HfSn2N4 (Pm) | PBEsol | ρ_calc 6.950 g/cm³ | mean distance to the closest neighbouring atom 2.039 Å | unit cell dimension a 8.392 Å | unit-cell edge length b 3.469 Å | cell length c 8.692 Å | ∠(a, c) of the conventional cell 117.0 deg
AgCuGeTe3 (Cm) | PBE | ρ_calc 5.837 g/cm³ | mean distance to the closest neighbouring atom 2.622 Å | unit cell dimension a 14.42 Å | unit-cell edge length b 4.423 Å | cell length c 6.180 Å | ∠(a, c) of the conventional cell 115.2 deg
InAl2Sb3 (P3m1) | PBE | ρ_calc 4.611 g/cm³ | mean distance to the closest neighbouring atom 2.716 Å | unit cell dimension a 4.490 Å | cell length c 11.02 Å | avg. NN distance at the Al site (4 neighbors) 2.719 Å
AlSbO4 (P3_121) | PBE | ρ_calc 3.592 g/cm³ | mean distance to the closest neighbouring atom 1.789 Å | unit cell dimension a 5.328 Å | cell length c 12.00 Å | avg. NN distance at the Sb site (4 neighbors) 1.891 Å
rock-salt NbC (Fm-3m) | PBE | ρ_calc 7.761 g/cm³ | mean distance to the closest neighbouring atom 2.239 Å | unit cell dimension a 4.478 Å | avg. NN distance at the Nb site (6 neighbors) 2.239 Å; vs experiment: density = 7.82 g/cm³ (cubic, 298 K), a = 4.47 Å (fcc, 298 K)
CrP (P6_3/mmc), wurtzite starting geometry | PBEsol | ρ_calc 4.582 g/cm³ | mean distance to the closest neighbouring atom 2.251 Å | unit cell dimension a 3.900 Å | cell length c 4.567 Å | min. NN distance for Cr 2.251 Å; vs experiment: CrP (Pnma): density = 5.49 g/cm³ (X-ray)
CdNiPCl (I-4m2) | PBE | ρ_calc 4.959 g/cm³ | mean distance to the closest neighbouring atom 2.481 Å | unit cell dimension a 4.885 Å | cell length c 13.33 Å | avg. NN distance at the Cd site (5 neighbors) 2.566 Å
CuPdAgIn (F-43m) | PBEsol | ρ_calc 10.40 g/cm³ | mean distance to the closest neighbouring atom 2.730 Å | unit cell dimension a 6.306 Å | avg. NN distance at the Cu site (8 neighbors) 2.730 Å